Calculated properties

formula & space group & case & functional & remark & result \\
\hline
Ni2Cu2N & P4/mmm & - & DFT (LDA) & doubtful: it includes the strain energy of another functional's geometry & ΔEf 0.10 eV atom⁻¹ \\
Ga5AlP6 & C222 & ε_biax = -2.4% in the (001) plane & GLLB-SC & - & conduction-band effective mass 0.35 m0 \\
vanadium diiodide (VI2) & P-3m1 & - & HSEsol & - & maximum site-projected spin moment 2.686 μ_B \\
rutile-type rhodium dioxide & - & - & DFT-PBEsol & - & theoretical band gap 0.00 eV \\